Simulation summary

According to DFT (PBE), CoVSi2 in P4/mmm has a lattice constant a of 3.802 Å, a lattice constant c of 3.268 Å, a density of 5.837 g/cm³ and a mean distance to the nearest neighbour of 2.507 Å.